Computed values

compound, space group, system, theory, remark, hole mass (harmonic mean over directions) [m_e]
triclinic HfPbRb2Se4, P-1, "chemically ordered, P-1", DFT (r2SCAN), doubtful, 0.606